* Al3FeCo2Ni2 (I4mm), +0.8% uniaxial strain along [100]: PBE calculated bandgap 0.00 eV
* InO3Ti (R3c, #161): SevenNet-l3i5 (machine-learned potential) min. optical phonon freq. at Γ (imag. as negative) -145.5 cm⁻¹